Simulation summary

formula	symmetry	system	theory	remark	result
tetragonal HoMn2Si2 (holmium manganese silicide)	I4/mmm, no. 139	-	PBEsol+DMFT	-	highest long-lived on-site d-electron moment in the paramagnetic (PM) phase 1.788 μB; maximum instantaneous local moment of a d shell 2.522 μB
monoclinic PdTeO3	C2/m, no. 12	-	PBEsol+DMFT	-	highest long-lived on-site d-electron moment in the paramagnetic (PM) phase 0.020 μB; maximum instantaneous local moment of a d shell 0.821 μB
hexagonal CrIr3 intermetallic	P63/mmc, no. 194	-	PBEsol+DMFT	-	highest long-lived on-site d-electron moment in the paramagnetic (PM) phase 0.507 μB; maximum instantaneous local moment of a d shell 2.105 μB; quasiparticle mass renormalisation 1.262
hexagonal NbS (niobium sulfide)	P-6m2, no. 187	substitutional Fe on the Nb site, with 25% iron	PBEsol+DMFT	-	highest long-lived on-site d-electron moment in the paramagnetic (PM) phase 0.907 μB; maximum instantaneous local moment of a d shell 1.977 μB
hexagonal Cr4GeC2P	P-6m2, no. 187	substitutional S on the P site, 1 in every 4 substituted	PBEsol+DMFT	-	highest long-lived on-site d-electron moment in the paramagnetic (PM) phase 1.009 μB; maximum instantaneous local moment of a d shell 2.168 μB
Ta2FeB2	P4/mbm	neutral Ta-on-Fe antisite, 30-atom cell	PBEsol+DMFT	-	highest long-lived on-site d-electron moment in the paramagnetic (PM) phase 1.320 μB; maximum instantaneous local moment of a d shell 2.034 μB
triclinic Ti5CrC2N4	P1, no. 1	neutral C vacancy (next to 2 Cr and 4 Ti), 24-site supercell	PBEsol+DMFT	-	highest long-lived on-site d-electron moment in the paramagnetic (PM) phase 1.936 μB; maximum instantaneous local moment of a d shell 2.597 μB
VAu	P21/m	-	PBEsol+DMFT	-	highest long-lived on-site d-electron moment in the paramagnetic (PM) phase 0.317 μB; maximum instantaneous local moment of a d shell 1.946 μB; quasiparticle mass renormalisation 1.300
rock-salt SnSe	-	substitutional Cr on the Sn site, 1 in every 16 substituted	PBEsol+DMFT	-	highest long-lived on-site d-electron moment in the paramagnetic (PM) phase 4.705 μB; maximum instantaneous local moment of a d shell 4.738 μB
orthorhombic ScNiNO	Pmmm, no. 47	neutral Sc vacancy, 32-site supercell	PBEsol+DMFT	-	highest long-lived on-site d-electron moment in the paramagnetic (PM) phase 1.663 μB; maximum instantaneous local moment of a d shell 1.795 μB
triclinic TiNb2Mo6 intermetallic	P-1, no. 2	-	PBEsol+DMFT	-	highest long-lived on-site d-electron moment in the paramagnetic (PM) phase 0.142 μB; maximum instantaneous local moment of a d shell 1.758 μB; quasiparticle mass renormalisation 1.111
tetragonal IrNiO4 (iridium nickel oxide)	I41md, no. 109	substitutional S on the O site (next to 2 Ir and 1 Ni), 1 in every 16 substituted	PBEsol+DMFT	-	highest long-lived on-site d-electron moment in the paramagnetic (PM) phase 1.254 μB; maximum instantaneous local moment of a d shell 1.577 μB
tetragonal ScMnGe (scandium manganese germanide)	P4/nmm, no. 129	-	PBEsol+DMFT	-	highest long-lived on-site d-electron moment in the paramagnetic (PM) phase 2.307 μB; maximum instantaneous local moment of a d shell 2.838 μB
hexagonal MgCr6P4 (magnesium chromium phosphide)	P-6m2, no. 187	neutral Cr antisite on the P site (9-fold site), 33-site supercell	PBEsol+DMFT	-	highest long-lived on-site d-electron moment in the paramagnetic (PM) phase 0.644 μB; maximum instantaneous local moment of a d shell 2.041 μB
monoclinic CoMnS3 (cobalt manganese sulfide)	P21/m, no. 11	(010)-oriented surface, film thickness 9.8 Å	PBEsol+DMFT	-	highest long-lived on-site d-electron moment in the paramagnetic (PM) phase 2.101 μB; maximum instantaneous local moment of a d shell 2.660 μB
monoclinic Na2InRhO4 (sodium indium rhodium oxide)	P2/m, no. 10	-	PBEsol+DMFT	-	highest long-lived on-site d-electron moment in the paramagnetic (PM) phase 0.026 μB; maximum instantaneous local moment of a d shell 0.992 μB
rhombohedral Cr2GaC (chromium gallium carbide)	R-3m, no. 166	-	PBEsol+DMFT	-	highest long-lived on-site d-electron moment in the paramagnetic (PM) phase 0.535 μB; maximum instantaneous local moment of a d shell 1.988 μB; quasiparticle mass renormalisation 1.475
Rb2MnHgCl6	I4/mmm	-	PBEsol+DMFT	not the ground state	highest long-lived on-site d-electron moment in the paramagnetic (PM) phase 4.787 μB; maximum instantaneous local moment of a d shell 4.809 μB
monoclinic Fe2P2O7(010)	C2/m, no. 12	film thickness 4.0 Å	PBEsol+DMFT	-	highest long-lived on-site d-electron moment in the paramagnetic (PM) phase 3.859 μB; maximum instantaneous local moment of a d shell 3.879 μB
orthorhombic ordered LiTa0.5Nb0.5O3	Pmm2, no. 25	neutral O vacancy (next to 2 Li, 1 Nb and 1 Ta), 40-site supercell	PBEsol+DMFT	-	highest long-lived on-site d-electron moment in the paramagnetic (PM) phase 0.485 μB; maximum instantaneous local moment of a d shell 1.481 μB
A15 Mo3Sn	-	substitutional Ta on the Mo site, 1 in every 24 substituted	PBEsol+DMFT	-	highest long-lived on-site d-electron moment in the paramagnetic (PM) phase 0.103 μB; maximum instantaneous local moment of a d shell 1.772 μB
tetragonal LaCoBC	P4/nmm, no. 129	neutral B antisite on the C site, 32-site supercell	PBEsol+DMFT	-	highest long-lived on-site d-electron moment in the paramagnetic (PM) phase 0.402 μB; maximum instantaneous local moment of a d shell 1.475 μB
tetragonal Cu2PdCo4Pt intermetallic	P4/mmm, no. 123	-	PBEsol+DMFT	-	highest long-lived on-site d-electron moment in the paramagnetic (PM) phase 1.518 μB; maximum instantaneous local moment of a d shell 1.842 μB; quasiparticle mass renormalisation 5.527
orthorhombic ScFeAl intermetallic	Amm2, no. 38	neutral Fe vacancy (site 1 of 3), 36-site supercell	PBEsol+DMFT	-	highest long-lived on-site d-electron moment in the paramagnetic (PM) phase 1.314 μB; maximum instantaneous local moment of a d shell 2.164 μB
Pd2MnTe4	I41/amd	-	PBEsol+DMFT	-	highest long-lived on-site d-electron moment in the paramagnetic (PM) phase 3.277 μB; maximum instantaneous local moment of a d shell 3.507 μB
cubic NbSeI	F-43m, no. 216	-	PBEsol+DMFT	-	highest long-lived on-site d-electron moment in the paramagnetic (PM) phase 0.370 μB; maximum instantaneous local moment of a d shell 1.712 μB; quasiparticle mass renormalisation 1.278
monoclinic Nb4CoIr3 intermetallic	Pm, no. 6	-	PBEsol+DMFT	-	highest long-lived on-site d-electron moment in the paramagnetic (PM) phase 0.205 μB; maximum instantaneous local moment of a d shell 1.724 μB; quasiparticle mass renormalisation 1.159
cubic FeIr3 intermetallic	Pm-3m, no. 221	-	PBEsol+DMFT	-	highest long-lived on-site d-electron moment in the paramagnetic (PM) phase 1.147 μB; maximum instantaneous local moment of a d shell 2.167 μB
rhombohedral Co2Pd3Ni2 intermetallic	R3m, no. 160	(11-20)-oriented surface, film thickness 3.9 Å	PBEsol+DMFT	-	highest long-lived on-site d-electron moment in the paramagnetic (PM) phase 1.865 μB; maximum instantaneous local moment of a d shell 1.984 μB
Fe11Si	Cmmm	(010) surface, 5.9 Å film	PBEsol+DMFT	-	highest long-lived on-site d-electron moment in the paramagnetic (PM) phase 2.152 μB; maximum instantaneous local moment of a d shell 2.544 μB
tetragonal BaCuPS4	I-4, no. 82	substitutional Ni on the Cu site, 1 in every 4 substituted	PBEsol+DMFT	-	highest long-lived on-site d-electron moment in the paramagnetic (PM) phase 0.953 μB; maximum instantaneous local moment of a d shell 1.066 μB
trigonal V2W6CN7	P3m1, no. 156	substitutional P on the N site (site 7 of 7), with 14.3% phosphorus	PBEsol+DMFT	-	highest long-lived on-site d-electron moment in the paramagnetic (PM) phase 0.237 μB; maximum instantaneous local moment of a d shell 1.805 μB